With HSE06, we obtain for the (001) surface of V11Co [Immm] (18.4 Å film) (remark: doubtful: it includes the strain energy of another functional's geometry) a γ_surf of 2.94 J/m^2.
Calculations on the neutral Mg self-interstitial (Mg_i) in D019 Mg3Y (supercell size: 24 atoms, chemical potential limit: Mg-rich) with r2SCAN yield a formation energy of 1.51 eV.
Calculations on ZrNbMn2 [Fm-3m] with r2SCAN yield an electronic density of states near the Fermi level (within about 0.2 eV) of 0.628 states/eV per atom, an average band velocity magnitude at E_F of 4.603 10⁵ m/s, a spin polarization around the Fermi energy of -52.25 % and a largest on-site spin moment of 0.660 Bohr magnetons.
With PBEsol+SOC, we obtain for N substituting for S in CaPd3S4 [Pm-3n] (1 in 16) (remark: doubtful: the moment doesn't fit the electron count, so bands are partly filled on this k-mesh) a total magnetic moment per cell of 0.862 Bohr magnetons, a largest on-site spin moment of 0.376 Bohr magnetons and a largest magnitude of the atomic orbital moment μ_L of 0.004 Bohr magnetons.
With PBEsol, we obtain for KCuSi2 [P4/mmm] a volume of 39.4 A^3/atom.
With r2SCAN, we obtain for a neutral vacancy on the Cu sublattice (V_Cu) in Mg4PtCu [I422] (48 atoms per supercell) an average nearest-neighbor outward relaxation at the defect site of -0.017 Å and a maximum atomic displacement in the host lattice of 0.090 Å.
With r2SCAN+D3(BJ), we obtain for LuScCl4Br2 [C2] a bulk modulus of 16 GPa.
Calculations on an Al2AsBi(110) slab [I-42d] (slab thickness = 8.5 Å) with TPSS (remark: doubtful: it includes the strain energy of another functional's geometry) yield a γ_surf of 0.50 J/m^2.
Calculations on the (100) surface of InAl4PSb4 [I-4] (14.4 Å film) with MGGAC yield an electron affinity (EA) of 4.58 eV.
Calculations on Ba2Ca2Cd2AsPBi2 [Cm] with HSE06 yield a mass per unit volume of 5.854 g/cc, an average nearest-neighbour interatomic distance of 2.980 Å, a unit-cell edge length a of 18.75 Å, a lattice parameter b of 4.582 Å, a lattice parameter c of 7.285 Å and a lattice parameter β (conventional cell) of 90.18 degrees.
Calculations on BaCdBiF [P4/nmm] with HISS+SOC yield a calculated band gap E_g of 0.33 eV.
With rMGGAC, we obtain for NiZnGa [P42/mmc] an electronic density of states near the Fermi level (within about 0.4 eV) of 0.361 states/eV per atom.